Simulation summary

An O atom (bonded to 2 In, 1 Ga and 1 Zn; 3.21 Å from the defect) at an O vacancy holding one H (charge +1; as H on metal; the missing O was bonded to 2 Ga and 1 Zn; nearest metals Zn at 2.2 Å, Ga at 2.2 Å, Ga at 2.4 Å, Zn at 2.8 Å and Ga at 3.2 Å) in amorphous InGaZnO4 was studied in HSE06 on r2SCAN geometries (remark: such values missed their lab check; a learned potential made the glass), where its NQCC C_Q for ¹⁷O equals 2.30 MHz.
Within r2SCAN+rVV10, the reaction O-H* + SiMe3(OEt) → O-SiMe3* + EtOH (first ligand exchange) on α-cristobalite SiO₂(101) surface with a single-silanol density of 4.9 nm⁻² (A = 1.63 nm² per surface cell) is found to have a Si-O internuclear distance across the new bond in the optimized product structure of 1.67 Å.
a free-standing (100) slab of tetragonal (P42/nmc) HfO₂ with 8 cation layers (reference cell for hkl: 3.6 × 3.6 × 5.2 Å, adsorbate loading per face: 1 NH₃ per 37 Å²) was studied in r2SCAN+rVV10 (remark: the same calculation in HSE06 missed its lab check; it may have no barrier to the lower form; sensitive to the arrangement of H; only metastable; the k-mesh can miss a band edge), where its IE from the bulk valence band edge (two-face mean) equals 6.28 eV.
Within r2SCAN+rVV10, Pd_2/(2×2)-O/Ru(0001) (θ_O = 0.25 ML, O at hcp sites) (lowest-energy isomer identified, without surface reaction) (remark: this method missed its lab check; the slab's magnetism may be an artefact) is found to have an energy per atom to break the cluster up completely into isolated adatoms on the surface of 0.04 eV, a detachment energy of one atom to an isolated adatom of 0.08 eV and a cluster binding energy per atom with respect to atoms in vacuum (> 0 if bound) of 3.73 eV.
the reaction MoO2Cl2* + BH2* → MoO2Cl* + BH2Cl* on Mo(111) was studied in rev-vdW-DF2 (remark: the saddle has no imaginary mode on a rigid slab; the barrier may be too low, as DFT didn't follow the whole path; the saddle is mainly another motion than the bond's breaking), where its TS Mo···Cl distance (bond cleavage) equals 3.68 Å, its length of the forming Cl-B bond in the transition state equals 1.93 Å, its total net Bader charge of the adsorbed species in the TS geometry equals -2.50 e and its zero-point vibrational energy correction to the forward reaction barrier equals -0.03 eV.